1. LuAuTe2 (space group R-3m): r2SCAN0 theoretical smallest direct gap 3.104 eV
2. CaSnBr4 (space group C2/m): DFT-HSE06 theoretical band gap 3.25 eV
3. Ti4As5 (space group I4/m): DFT (LDA) volume 17.4 Å³ per atom
4. Cr3Bi2 (space group R-3m): DFT-PBEsol elastic constant C33 167.4 GPa, elastic constant C44 49.01 GPa, Poisson's ratio (Hill average) 0.302, longitudinal speed of sound in a polycrystal 3.555 km/s, transverse speed of sound in a polycrystal 1.894 km/s, elastic Debye temperature 240.9 K
5. SrAg2SeTe (space group P3m1): DFT-HSE06 volume 27.3 Å³ per atom
6. Co2CuAl (space group Fm-3m), on the lattice of Rh2CuAl: HSEsol density of states within about 0.2 eV of the Fermi level 0.328 states/eV per atom, spin polarisation near the Fermi level -27.82 %, largest spin moment on one atom 1.840 μB
7. ordered Mg0.2Hg0.4Zn0.4Se (space group Imm2): DFT-r2SCAN mean electron effective mass 0.08 electron masses
8. TiMo2V (space group F-43m): DFT-HSE06 bulk modulus 220 GPa